DFT results

Within r²SCAN+D3(BJ), In2AlGaS4 (indium aluminum gallium sulfide) (space group Cm) is found to have a mean electronic relative permittivity of 8.162 and a long-wavelength refractive index (mean over directions) of 2.857.